We ran DFT (PBEsol) on HfFeB$_4$ (Cmmm, orthorhombic) and found that its density of states N(E) averaged over approximately E$_F$ ± 0.4 eV is 0.340 states/eV per atom, its Hill-averaged shear modulus G$_H$ is 211.9 GPa, its Young's modulus (Voigt–Reuss–Hill average) is 507.5 GPa, its Poisson's ratio (Voigt–Reuss–Hill average) is 0.198, its longitudinal sound speed in the polycrystalline material is 7.864 km s⁻¹ and its speed of sound (shear waves, polycrystal) is 4.827 km s⁻¹.

When CmO (Fm-3m, cubic) is calculated with PBEsol+U (remark: not the ground state; doubtful), the density of states N(E) averaged over approximately E$_F$ ± 0.4 eV is 0.481 states/eV per atom and the near-E$_F$ spin polarization is -15.65 %.

When Pt$_4$Cu$_2$InGa (I4/mmm, tetragonal) is calculated with SCAN, the density of states N(E) averaged over approximately E$_F$ ± 0.4 eV is 0.244 states/eV per atom.

We ran LDA (VWN) on Os$_{Ru}$ (site 1 of 3) in Sc$_6$Ru$_5$Fe (C2/m, monoclinic) (1 in 10) and found that its density of states N(E) averaged over approximately E$_F$ ± 0.4 eV is 0.962 states/eV per atom, its near-E$_F$ spin polarization is -31.69 %, its cell spin magnetic moment is 4.518 μ_B and its largest atomic spin magnetic moment is 2.110 μ_B.

When neutral Au$_{V}$ in V$_6$IrAu (Pm-3, cubic) (32-atom cell) is calculated with r²SCAN+SOC, the density of states N(E) averaged over approximately E$_F$ ± 0.4 eV is 0.973 states/eV per atom.

We ran HSE06 hybrid DFT on neutral V$_{Al}$ (site 3 of 3) in Sc$_6$ZnAl$_5$ (Cmmm, orthorhombic) (36-atom cell) and found that its density of states N(E) averaged over approximately E$_F$ ± 0.4 eV is 0.412 states/eV per atom.

When Pb$_{Sb}$ in USbBi (P4/nmm, tetragonal) (1 in 8) is calculated with DFT (PBEsol), the density of states N(E) averaged over approximately E$_F$ ± 0.4 eV is 2.304 states/eV per atom, the near-E$_F$ spin polarization is 1.62 %, the cell spin magnetic moment is 0.355 μ_B and the largest atomic spin magnetic moment is 1.987 μ_B.

When La$_4$GeAs$_2$ (I-42d, tetragonal) is calculated with HSE06 hybrid DFT, the density of states N(E) averaged over approximately E$_F$ ± 0.4 eV is 0.726 states/eV per atom.

We ran r²SCAN+SOC on neutral V$_{Ge}$ in CaAu$_2$GaGe (P4/nmm, tetragonal) (30-atom cell) and found that its density of states N(E) averaged over approximately E$_F$ ± 0.4 eV is 0.403 states/eV per atom.

When Ge$_{Si}$ in LaAu$_6$Si$_2$ (P4/mmm, tetragonal) (1 in 8) is calculated with HSE06 hybrid DFT, the density of states N(E) averaged over approximately E$_F$ ± 0.4 eV is 0.294 states/eV per atom.

When Li$_{Au}$ in NbAu$_2$ (P6/mmm, hexagonal) (1 in 18) is calculated with r2SCAN meta-GGA, the density of states N(E) averaged over approximately E$_F$ ± 0.4 eV is 0.351 states/eV per atom.

When Si substituting for Al (3-fold site) in La3Al2I2 (P-1) (1 in 8) is calculated with vdW-DF3-opt2, the density of states N(E) averaged over approximately E$_F$ ± 0.4 eV is 0.669 states/eV per atom.

We ran HSE12 on P$_{Se}$ in BeCu$_2$GeSe$_4$ (I-42m, tetragonal) (1 in 16) and found that its density of states N(E) averaged over approximately E$_F$ ± 0.4 eV is 0.147 states/eV per atom.

When a neutral P vacancy in Ba5Al5P (P-6m2) (44-atom cell) is calculated with MS-PBEl, the density of states N(E) averaged over approximately E$_F$ ± 0.4 eV is 0.426 states/eV per atom.

When Ta$_2$WN$_3$ (P-6m2, hexagonal) is calculated with r2SCAN meta-GGA, the density of states N(E) averaged over approximately E$_F$ ± 0.4 eV is 0.325 states/eV per atom.

We ran HSE06 hybrid DFT on Hf$_2$ZrC$_2$N (P-3m1, trigonal) and found that its density of states N(E) averaged over approximately E$_F$ ± 0.4 eV is 0.127 states/eV per atom.

When a neutral U vacancy in USeTe (Pnma) (24-atom cell) is calculated with BEEF-vdW, the density of states N(E) averaged over approximately E$_F$ ± 0.4 eV is 1.456 states/eV per atom, the near-E$_F$ spin polarization is 80.67 %, the cell spin magnetic moment is 11.14 μ_B and the largest atomic spin magnetic moment is 1.911 μ_B.

When Ta$_3$Ti$_2$Tl$_3$ (Amm2, orthorhombic) is calculated with r2SCAN meta-GGA, the density of states N(E) averaged over approximately E$_F$ ± 0.4 eV is 0.678 states/eV per atom.

We ran HSE06 hybrid DFT on TaNi$_7$ (P-6m2, hexagonal) and found that its density of states N(E) averaged over approximately E$_F$ ± 0.4 eV is 0.733 states/eV per atom.

When La$_6$YS$_8$ (I4/mmm, tetragonal) is calculated with HSE06 hybrid DFT, the density of states N(E) averaged over approximately E$_F$ ± 0.4 eV is 0.361 states/eV per atom.

We ran DFT (PBEsol) on Cd substituting for In in Hf2CrIn (P4/mmm) (1 in 8) and found that its density of states N(E) averaged over approximately E$_F$ ± 0.4 eV is 0.779 states/eV per atom.

We ran optPBE-vdW on TaNb$_2$Ge$_6$ (C222, orthorhombic) and found that its density of states N(E) averaged over approximately E$_F$ ± 0.4 eV is 0.348 states/eV per atom.

When neutral V$_{Pd}$ (4-fold site) in AgPd$_2$AuO$_4$ (P2/m, monoclinic) (24-atom cell) is calculated with DFT (PBEsol), the density of states N(E) averaged over approximately E$_F$ ± 0.4 eV is 0.463 states/eV per atom.

When Si substituting for In (site 1 of 2) in Sc12In3Sn (P4/mmm) (1 in 6) is calculated with DFT-LDA (remark: doubtful: the average over energy may be far from the value at the Fermi level itself, and can even change the other way), the density of states N(E) averaged over approximately E$_F$ ± 0.4 eV is 1.478 states/eV per atom.